Zn4SiGeO8 (C2/m) by hybrid DFT (HSE06) → density 5.715 g/cm³, mean distance to the nearest neighbour 1.868 Å, lattice constant a 10.23 Å, lattice constant b 5.826 Å, lattice constant c 5.774 Å, β of the conventional cell 124.1 °
Zn4PbS3Se2 (I-4m2) by hybrid DFT (HSE06) → theoretical smallest direct gap 2.099 eV
CuS2C2O6H6 (P-1) by PBEsol+SOC → net magnetic moment 0.06 μB/atom
C16H8Br2P2O2 (P21/c) by rVV10 (remark: doubtful: the cells may differ in a second way, such as a distortion that only some of them made, so their differences needn't come from the stated change) → volume 11.8 Å³/atom
Li4MgP2 (Cmmm) by r²SCAN+D3(BJ) → formation energy -0.42 eV/atom
CuLaPO (R-3m) by MACE-MPA-0 (machine-learned potential) → bulk modulus 113 GPa
Cd3BeS4 (I-42m) by hybrid DFT (HSE06) → volume 22.1 Å³/atom
NbYSrBaO6 (I-4) by DFT (r2SCAN) (remark: doubtful: two programs disagree under PBEsol) → hole mass (harmonic mean over directions) 3.105 m_e
Sn4Ag3Ni5Zr4 (P-43m) by r²SCAN+rVV10 → density of states within about 0.4 eV of the Fermi level 0.348 states/eV per atom
tetragonal beta-Bi2O3, -0.5% uniaxial strain along [110] by hybrid DFT (HSE06) → lattice constant a 7.874 Å, lattice constant c 5.670 Å, density 8.805 g/cm³, mean distance to the nearest neighbour 2.100 Å, shortest distance from O to its first shell of neighbours 2.095 Å, longest distance from O to its first shell of neighbours 2.377 Å; vs lab value: unstrained Bi2O3 (β, P-421c): a = 7.743, c = 5.631 Å, density 9.17 g/cm³ (metastable phase)
Ti3C (Pnma) by hybrid DFT (HSE06) → density of states within about 0.4 eV of the Fermi level 0.304 states/eV per atom
ZnAlSbSe (R3m) by optPBE-vdW → shear modulus (Hill average) 26.09 GPa, Young's modulus (Hill average) 66.25 GPa, elastic constant C11 85.28 GPa, elastic constant C12 29.17 GPa, elastic constant C13 26.16 GPa, elastic constant C33 98.13 GPa